Simulation summary

ScCu2InO4 (P-3m1); DFT (LDA); B_0: 154 GPa
Si; optB88-vdW; B_0: 89 GPa; vs lab value: bulk modulus 100 GPa (single crystal, 298 K, from single-crystal elastic constants)
D03 WTa₃; EAM (force field); B_0: 218 GPa
HfZr2TiN4 (Cmmm); PET-MAD-S 1.6 (machine-learned potential); B_0: 219 GPa
chromium tin oxide CrSnO₄ (Cmmm); DFT-PBEsol; B_0: 212 GPa
scandium gallium aluminum nitride Sc₂GaAlN₄ (Pm); DFT-PBE; B_0: 150 GPa
Al₂In₂PAs₃ (Pmm2); DFT-PBEsol; B_0: 67 GPa
indium scandium aluminum oxide InSc₂AlO₆ (R3); MACE-MPA-0 (machine-learned potential); B_0: 168 GPa
zirconium tantalum carbide Zr₃TaC₄ (Pm3̄m); DFT-PBEsol; B_0: 262 GPa
CoAl2 (P-3m1); MEAM (force field) (remark: doubtful: it relaxed to a cell whose proportions differ from the given one's by over 8%); B_0: 123 GPa
CuAg3 (Pm-3m); DFT-PBEsol; B_0: 129 GPa
Sn2Si3Ge5 (Imm2); GFN1-xTB (tight binding); B_0: 71 GPa